r2SCAN with HSE06's shift predicts that Sb24Se39S21Te16 glass has a computed optical gap E_opt from Tauc extrapolation of 1.226 eV and a RI at 1550 nm of 3.144.
r2SCAN+U with HSE06's shift predicts that 45Bi2O3-21.7La2O3-33.3HfO2 glass (mol%) (remark: a learned potential made the glass) has a computed optical gap E_opt from Tauc extrapolation of 3.290 eV and a RI at 633 nm of 2.230.
r2SCAN with HSE06's shift gives Ge23Sn14Si6Te57 glass (remark: a learned potential made the glass; this method failed a lab check: Tauc gap, between like materials) a computed optical gap E_opt from Tauc extrapolation of 0.327 eV.
r2SCAN with HSE06's shift predicts that In14Ga8Te73Se5 glass has a computed optical gap E_opt from Tauc extrapolation of 0.872 eV.
r2SCAN with HSE06's shift predicts that Sb21In7Se72 glass has a computed optical gap E_opt from Tauc extrapolation of 1.549 eV and a RI at 1550 nm of 2.892.
r2SCAN+U with HSE06's shift predicts that 96.4SiO2-3.6La2O3 glass (mol%) (remark: a learned potential made the glass) has a computed optical gap E_opt from Tauc extrapolation of 6.775 eV and a RI at 633 nm of 1.494.
r2SCAN with HSE06's shift gives Ge47Te53 glass (remark: a learned potential made the glass; this method failed a lab check: Tauc gap, between like materials) a computed optical gap E_opt from Tauc extrapolation of 0.389 eV.
r2SCAN+U with HSE06's shift gives 57.1TiO2-26.4La2O3-16.4Bi2O3 glass (mol%) (remark: a learned potential made the glass) a computed optical gap E_opt from Tauc extrapolation of 3.972 eV and a RI at 633 nm of 2.241.
r2SCAN with HSE06's shift gives Sb34Ga19Te47 glass (remark: a learned potential made the glass; this method failed a lab check: Tauc gap, between like materials) a computed optical gap E_opt from Tauc extrapolation of 0.667 eV.
r2SCAN+U with HSE06's shift predicts that 94.7SiO2-5.3La2O3 glass (mol%) (remark: a learned potential made the glass) has a computed optical gap E_opt from Tauc extrapolation of 6.755 eV and a RI at 633 nm of 1.531.
r2SCAN with HSE06's shift gives Ge28Te72 glass (remark: a learned potential made the glass; this method failed a lab check: Tauc gap, between like materials) a computed optical gap E_opt from Tauc extrapolation of 0.588 eV.
r2SCAN with HSE06's shift predicts that In7Se69Te24 glass has a computed optical gap E_opt from Tauc extrapolation of 1.034 eV.
r2SCAN with HSE06's shift gives amorphous Ge7Te87Se6 a computed optical gap E_opt from Tauc extrapolation of 0.667 eV.
r2SCAN+U with HSE06's shift gives 59.7SiO2-29.8CaO-10.5La2O3 glass (mol%) (remark: a learned potential made the glass) a computed optical gap E_opt from Tauc extrapolation of 6.363 eV and a RI at 633 nm of 1.695.
r2SCAN with HSE06's shift gives Ga22Se78 glass a computed optical gap E_opt from Tauc extrapolation of 1.426 eV.
r2SCAN+U with HSE06's shift predicts that Si0.94La0.06O0.438N1.021 glass (remark: a learned potential made the glass) has a computed optical gap E_opt from Tauc extrapolation of 4.536 eV and a RI at 633 nm of 1.900.
r2SCAN with HSE06's shift predicts that As11Se61Te28 glass has a computed optical gap E_opt from Tauc extrapolation of 1.114 eV and a RI at 1550 nm of 3.165.
r2SCAN with HSE06's shift predicts that Sb33Te67 glass (remark: a learned potential made the glass; this method failed a lab check: Tauc gap, between like materials) has a computed optical gap E_opt from Tauc extrapolation of 0.641 eV.
r2SCAN+U with HSE06's shift predicts that amorphous Al87La13 oxide (remark: a learned potential made the glass) has a computed optical gap E_opt from Tauc extrapolation of 5.803 eV and a RI at 633 nm of 1.733.
r2SCAN+U with HSE06's shift predicts that Si0.52Al0.34La0.14O1.509N0.168 glass (remark: a learned potential made the glass) has a computed optical gap E_opt from Tauc extrapolation of 5.826 eV and a RI at 633 nm of 1.678.
r2SCAN with HSE06's shift gives amorphous Sb14Te86 a computed optical gap E_opt from Tauc extrapolation of 0.665 eV.
r2SCAN with HSE06's shift predicts that amorphous Ga11Te89 has a computed optical gap E_opt from Tauc extrapolation of 0.662 eV.
r2SCAN with HSE06's shift gives In20Te80 glass a computed optical gap E_opt from Tauc extrapolation of 0.870 eV and a RI at 1550 nm of 3.931.
r2SCAN with HSE06's shift gives Sb29Ge20Te44Se7 glass (remark: a learned potential made the glass; this method failed a lab check: Tauc gap, between like materials) a computed optical gap E_opt from Tauc extrapolation of 0.500 eV.
r2SCAN with HSE06's shift predicts that Ge50Sb19S31 glass (remark: a learned potential made the glass; this method failed a lab check: Tauc gap, between like materials) has a computed optical gap E_opt from Tauc extrapolation of 0.455 eV.